## Ba3CO5 (space group I4/mcm)
G0W0 with spin-orbit coupling results
theoretical energy gap: 5.92 eV

## Al4CoRa (space group Pmma)
r²SCAN results
magnetic moment per atom: 0.00 Bohr magnetons per atom

## K2MgSe4Sn (space group I-42m)
r2SCAN+rVV10 results
formation energy from the elements: -1.18 eV/atom

## AcCu7In6O14 (space group R-3)
r2SCANh results
theoretical energy gap: 1.67 eV

## Pt5Ga3 (space group Cmmm), (100) surface
r²SCAN results
surface formation energy: 1.37 J m⁻²

## Ba6Cu3Ge4Li7MgS24Si2 (space group P2), P on the S site
r2SCAN, against HSE06's band edges results
depth of the deepest CTL from the closest band edge: 1.06 eV
acceptor ionisation energy (EA − EV): 1.06 eV
classical carrier capture barrier ΔEb: 0.97 eV

## B2TaV (space group Pmc2_1)
r²SCAN results
magnetic moment per atom: 0.00 Bohr magnetons per atom

## PtSiTa (space group Pnma), (210) face
r²SCAN results
surface formation energy: 1.84 J m⁻²

## LiZn3Zr2 (space group R-3m)
r²SCAN results
cell volume per atom: 16.8 Å3/atom

## AcCaGe3 (space group Cmcm), (131) face
r²SCAN results
surface formation energy: 0.69 J m⁻²

## CsGe2PdRb (space group P-1), (010) face
r2SCAN+rVV10 results
surface formation energy: 0.32 J m⁻²

## NbRh3Pd2 (space group R3m)
r²SCAN results
shear modulus G: 104 GPa
E-modulus: 272 GPa

## K2SO4 (space group Pnma)
GGA-PBEsol results
magnetic moment per atom: 0.00 Bohr magnetons per atom

## Bi2O6Sr3 (space group R-3)
HSE results
theoretical energy gap: 3.92 eV

## IrSiSn2 (space group P2_1/c)
r²SCAN results
magnetic moment per atom: 0.00 Bohr magnetons per atom

## O26P6Sr10 (space group P-6)
HSE results
theoretical smallest direct band-gap energy Eg,dir: 4.22 eV

## La4Y2O9 (space group C2/m)
r²SCAN results
bulk elastic modulus: 124 GPa

## BaHgSe (space group P4/nmm)
DD-r2SCANH with spin-orbit coupling results
Eg^dir − Eg (DD-r2SCANH): 1.24 eV

## AgBi5Nb4O18 (space group Pmc2_1)
HSE results
theoretical energy gap: 2.67 eV

## K2GeF6 (space group P-3m1)
r²SCAN results
magnetic moment per atom: 0.00 Bohr magnetons per atom

## Na2O8Sr7 (space group P-3m1)
r2SCAN+rVV10 results
ρ_calc: 4.70 g cm⁻³
decomposition energy ΔEd (compound minus competing phases): 7 meV/atom
atomisation energy per atom: 5.02 eV/atom

## La2O4S5ThZn4 (space group I-4m2)
r²SCAN results
magnetic moment per atom: 0.00 Bohr magnetons per atom

## Ag13Zn2 (space group P-1), (010) surface
r²SCAN results
molecular H2O adsorption energy (DFT, r2SCAN): -0.47 eV

## O14Sc7Y3 (space group Cm), (10-3) face
GGA-PBEsol results
surface formation energy: 1.35 J m⁻²